First-principles data

| formula | method | remark | total energy with respect to the P4322-ordered phase [meV atom⁻¹] |
|---|---|---|---|
| zincblende SiGe | rSCAN | doubtful: it includes the strain energy of another functional's geometry | 4.573 |